First-principles data

- TiGeO4 (Cmmm), on the lattice of SnGeO4: rigid-ion Morse (force field) Hill-averaged shear modulus G_H 110.7 GPa, modulus of elasticity (Hill average) 275.1 GPa, Voigt-Reuss-Hill Poisson ratio ν_VRH 0.243, longitudinal wave velocity of the polycrystalline aggregate 8.241 km/s, transverse acoustic velocity v_T in polycrystalline form 4.801 km/s, elastic-constant Debye temperature T_D 721.0 K
- Ag2CaGe (Fm-3m): hybrid DFT (HSE06) V/N 20.2 Å³/atom
- K3Rb3H4F2 (C2): BLYP+D3 hole effective mass (harmonic mean over directions) 1.540 mₑ
- C16H4Cl4As4 (P-1): r2SCAN+D3(BJ) V/N 15.3 Å³/atom